1. CaY₄S₇ in Cm: DFT-r2SCAN 4d orbital population per Y atom (occupied states) 1.7, 3p orbital population per S atom (occupied states) 4.9, sulfur 3p band centre (filled states only, valence band top at zero) -2.07 eV
2. TiS₂ in P6₃mc: r²SCAN+rVV10 3d orbital population per Ti atom (occupied states) 2.6, 3p orbital population per S atom (occupied states) 4.5, sulfur 3p band centre (filled states only, valence band top at zero) -3.00 eV
3. MnNiRuZn in P4mm: DFT-r2SCAN 3d orbital population per Mn atom (occupied states) 5.6, occupied Mn 3d band center relative to the Fermi level -2.83 eV, 3d orbital population per Ni atom (occupied states) 8.9, occupied Ni 3d band center relative to the Fermi level -2.14 eV, 4d orbital population per Ru atom (occupied states) 7.6, occupied Ru 4d band center relative to the Fermi level -2.58 eV
4. Mg2RhCu3 in R-3m: DFT-r2SCAN 4d orbital population per Rh atom (occupied states) 8.8, occupied Rh 4d band center relative to the Fermi level -2.13 eV, 3d orbital population per Cu atom (occupied states) 9.8, occupied Cu 3d band center relative to the Fermi level -2.97 eV
5. Li₂SnS₃ in C2/c: DFT-r2SCAN 5s orbital population per Sn atom (occupied states) 1.1, tin 5s band centre (filled states only, valence band top at zero) -7.58 eV, 5p orbital population per Sn atom (occupied states) 2.0, 3p orbital population per S atom (occupied states) 4.9, sulfur 3p band centre (filled states only, valence band top at zero) -1.77 eV
6. Sc₂MnGa₅ in I4/mmm: DFT-r2SCAN 4p orbital population per Ga atom (occupied states) 2.2, occupied Ga 4p band center relative to the Fermi level -3.55 eV
7. CoNiGa₃ in P2/m: DFT-r2SCAN 3d orbital population per Co atom (occupied states) 8.0, occupied Co 3d band center relative to the Fermi level -1.98 eV, 3d orbital population per Ni atom (occupied states) 8.9, occupied Ni 3d band center relative to the Fermi level -2.50 eV, 4s orbital population per Ga atom (occupied states) 1.1, occupied Ga 4s band center relative to the Fermi level -7.45 eV
8. LaMg₄Rh in Pmma: DFT-r2SCAN 5d orbital population per La atom (occupied states) 2.7, occupied La 5d band center relative to the Fermi level -1.68 eV, 4f orbital population per La atom (occupied states) 0.2, occupied La 4f band center relative to the Fermi level -1.70 eV, 4d orbital population per Rh atom (occupied states) 8.8, occupied Rh 4d band center relative to the Fermi level -2.49 eV
9. Cs₄Rb₂BiSb in P6̄m2: r²SCAN+rVV10 6p orbital population per Bi atom (occupied states) 4.7, bismuth 6p band centre (filled states only, valence band top at zero) -0.39 eV, 5s orbital population per Sb atom (occupied states) 1.8, antimony 5s band centre (filled states only, valence band top at zero) -7.25 eV, 5p orbital population per Sb atom (occupied states) 4.7, antimony 5p band centre (filled states only, valence band top at zero) -0.43 eV
10. Ta₂NiAl₃ in R3̄m: DFT-r2SCAN 5d orbital population per Ta atom (occupied states) 4.1, occupied Ta 5d band center relative to the Fermi level -1.89 eV, 3d orbital population per Ni atom (occupied states) 8.9, occupied Ni 3d band center relative to the Fermi level -2.16 eV, 3p orbital population per Al atom (occupied states) 2.4, occupied Al 3p band center relative to the Fermi level -3.77 eV
11. Y2TiNi3Ge4 in P-4m2: DFT-r2SCAN 4d orbital population per Y atom (occupied states) 2.1, occupied Y 4d band center relative to the Fermi level -2.79 eV, 3d orbital population per Ti atom (occupied states) 2.9, occupied Ti 3d band center relative to the Fermi level -1.68 eV, 3d orbital population per Ni atom (occupied states) 8.9, occupied Ni 3d band center relative to the Fermi level -2.13 eV
12. TaSn in P2₁3: DFT-r2SCAN 5d orbital population per Ta atom (occupied states) 4.1, occupied Ta 5d band center relative to the Fermi level -2.11 eV, 5s orbital population per Sn atom (occupied states) 1.3, occupied Sn 5s band center relative to the Fermi level -7.96 eV, 5p orbital population per Sn atom (occupied states) 2.8, occupied Sn 5p band center relative to the Fermi level -3.40 eV
13. Ti₆In₂S in P6̄2m: DFT-r2SCAN 3p orbital population per S atom (occupied states) 4.5, occupied S 3p band center relative to the Fermi level -6.38 eV
14. C₄H₄CuN₂O₄Re in P2₁/c: r²SCAN+rVV10 2p orbital population per O atom (occupied states) 4.7, oxygen 2p band centre (filled states only, valence band top at zero) -4.40 eV, 2p orbital population per N atom (occupied states) 3.2, nitrogen 2p band centre (filled states only, valence band top at zero) -6.01 eV, 1s orbital population per H atom (occupied states) 0.6, hydrogen 1s band centre (filled states only, valence band top at zero) -7.11 eV
15. LaCuC in C2/m: DFT-r2SCAN 5d orbital population per La atom (occupied states) 2.0, occupied La 5d band center relative to the Fermi level -2.75 eV, 4f orbital population per La atom (occupied states) 0.2, occupied La 4f band center relative to the Fermi level -2.30 eV, 3d orbital population per Cu atom (occupied states) 9.7, occupied Cu 3d band center relative to the Fermi level -3.13 eV
16. LaIn₂Ge in P4/mmm: DFT-r2SCAN 5d orbital population per La atom (occupied states) 2.4, occupied La 5d band center relative to the Fermi level -2.49 eV, 4f orbital population per La atom (occupied states) 0.2, occupied La 4f band center relative to the Fermi level -1.26 eV, 5s orbital population per In atom (occupied states) 1.2, occupied In 5s band center relative to the Fermi level -5.22 eV
17. Au3In2Sb2 in C2/m: DFT-r2SCAN 5d orbital population per Au atom (occupied states) 9.6, occupied Au 5d band center relative to the Fermi level -5.17 eV, 5s orbital population per In atom (occupied states) 1.5, occupied In 5s band center relative to the Fermi level -5.18 eV, 5p orbital population per In atom (occupied states) 1.9, occupied In 5p band center relative to the Fermi level -3.76 eV
18. ZrCu₂Ge₂ in I4/mmm: DFT-r2SCAN 4p orbital population per Ge atom (occupied states) 3.2, occupied Ge 4p band center relative to the Fermi level -4.43 eV
19. K₂AuI in P2₁/m: r²SCAN+rVV10 3p orbital population per K atom (occupied states) 6.0, potassium 3p band centre (filled states only, valence band top at zero) -14.19 eV, 5d orbital population per Au atom (occupied states) 9.9, gold 5d band centre (filled states only, valence band top at zero) -2.72 eV, 5p orbital population per I atom (occupied states) 5.7, iodine 5p band centre (filled states only, valence band top at zero) -2.56 eV
20. C₂₆H₂₄CoN₁₀O₄S₄ in P1̄: r²SCAN+rVV10 3d orbital population per Co atom (occupied states) 7.2, cobalt 3d band centre (filled states only, valence band top at zero) -2.01 eV, 2p orbital population per C atom (occupied states) 2.4, carbon 2p band centre (filled states only, valence band top at zero) -5.97 eV, 2p orbital population per O atom (occupied states) 5.0, oxygen 2p band centre (filled states only, valence band top at zero) -5.37 eV
21. Sc₂Ir₄GaAl in P4/mmm: DFT-r2SCAN 4p orbital population per Ga atom (occupied states) 2.4, occupied Ga 4p band center relative to the Fermi level -4.53 eV, 3p orbital population per Al atom (occupied states) 2.3, occupied Al 3p band center relative to the Fermi level -4.48 eV
22. Mn₂Pd₃Sb in P3̄m1: DFT-r2SCAN 5p orbital population per Sb atom (occupied states) 3.7, occupied Sb 5p band center relative to the Fermi level -4.34 eV
23. VPt6Au in P4/mmm: DFT-r2SCAN 3d orbital population per V atom (occupied states) 3.7, occupied V 3d band center relative to the Fermi level -2.46 eV, 5d orbital population per Pt atom (occupied states) 8.9, occupied Pt 5d band center relative to the Fermi level -3.52 eV, 5d orbital population per Au atom (occupied states) 9.7, occupied Au 5d band center relative to the Fermi level -4.36 eV
24. La₃ZnSn in C2/m: DFT-r2SCAN 5d orbital population per La atom (occupied states) 2.3, occupied La 5d band center relative to the Fermi level -1.37 eV, 4f orbital population per La atom (occupied states) 0.1, occupied La 4f band center relative to the Fermi level -0.95 eV, 3d orbital population per Zn atom (occupied states) 9.9, occupied Zn 3d band center relative to the Fermi level -7.19 eV